Calculated properties

NaLi₂Ba₃SbBi₂ in #44
functional: vdW-DF
hole mass (harmonic mean over directions): 0.190 m_e

SO2 in Fm-3m
functional: RPA@r2SCAN
formation energy: 0.66 eV per atom

Zn₄BiSe₂Cl in #139
functional: DFT-r2SCAN
density: 6.736 g/cm³
mean distance to the nearest neighbour: 2.703 Å
lattice constant a: 5.488 Å
lattice constant c: 10.87 Å
mean distance from the Zn site to its 6 nearest neighbours: 2.735 Å

Ag8Al in C2/m
functional: DFT-PBEsol
remark: doubtful
reflectance at 589 nm: 90.80 %
refractive index at 589 nm: 0.379
extinction coefficient at 589 nm: 3.820
refractive index at 193 nm: 0.917

In₈N₇Sb in #115
functional: PET-OMAD-S (machine-learned potential)
bulk modulus: 109 GPa

LaFeCN in #129, at 5 gigapascals
functional: DFT (LDA)
density of states within about 0.2 eV of the Fermi level: 0.388 states/eV per atom

Pb₅SnZnSe₇ in #160, +2% axial strain in the [0001] direction
functional: PET-OMAD-S (machine-learned potential)
volume: 26.6 Å³ per atom

TiNbC in #160
functional: SevenNet-l3i5 (machine-learned potential)
remark: without LO-TO splitting
highest zone-center phonon: 634 cm⁻¹

CoRhCl₆ in #148, at 3 gigapascals
functional: rMS-RPBEl
density of states within about 0.2 eV of the Fermi level: 0.839 states/eV per atom
spin polarisation near the Fermi level: -14.00 %
largest spin moment on one atom: 2.567 μB

SbH4Br in P4/nmm
functional: HSE06+D3
computed smallest direct gap: 4.533 eV
hole mass (harmonic mean over directions): 1.035 m_e

Li₉NSe₃ in #221
functional: DFT-PBEsol
lowest optical phonon at the zone centre (negative if imaginary): 126.3 cm⁻¹
mean electronic relative permittivity: 5.039
onset of strong absorption (10 per μm): 3.625 eV
reflectance at 589 nm: 18.48 %
refractive index at 589 nm: 2.508
extinction coefficient at 589 nm: 0.002

ordered WS₀.₅Se₁.₅ in #12
functional: GFN1-xTB (tight binding)
energy relative to the Imm2 order: 5.972 meV/atom